- reaction PhEt* → cyclo[C(CHCH3)CHCHCHCHCH]* + H* on Mo(321), PhEt: ethylbenzene: harmonic transition-state theory on r²SCAN+rVV10//rev-vdW-DF2 (remark: the same calculation in rev-vdW-DF2 missed its lab check on barriers) log10 k$_f$(200 °C) in s⁻¹ 11.8, log10 k$_f$(300 °C) in s⁻¹ 12.0, log10 k$_f$(400 °C) in s⁻¹ 12.2, log10 of the backward rate constant in site⁻¹ s⁻¹ at 300 °C and unit coverages 1.8, log10 of the reactive sticking coefficient at 300 °C 0.0
- reaction Ru(C6H6)(chd)* → Ru(chd)* + C6H6* on Ru(0001) precovered with 3.8 NH per nm², 1.59 nm² cell, chd: 1,3-cyclohexadiene: harmonic transition-state theory on optB88-vdW//rev-vdW-DF2 (remark: the same calculation in rev-vdW-DF2 missed its lab check on clean surfaces' barriers; the path may rise further; only an estimate, as no saddle converged; may be too fast, as any rise to the separated fragments isn't counted) log10 k$_f$(200 °C) in s⁻¹ 3.4, log10 k$_f$(300 °C) in s⁻¹ 5.0, log10 k$_f$(400 °C) in s⁻¹ 6.1
- elementary step CCHCHCHCCHCHC* → CCHCHCHC* + CHCHC* on Rh(111) at an N precoverage of 4.0 nm⁻², slab cell with a surface area of 1.01 nm²: harmonic transition-state theory on rev-vdW-DF2 (remark: this method missed its lab check on clean surfaces' barriers; the layer rearranges into a higher form than its reference, and a lower one may exist) log10 k$_f$(200 °C) in s⁻¹ 0.8, log10 k$_f$(300 °C) in s⁻¹ 3.1, log10 k$_f$(400 °C) in s⁻¹ 4.7, log10 of the backward rate constant in site⁻¹ s⁻¹ at 300 °C and unit coverages 3.4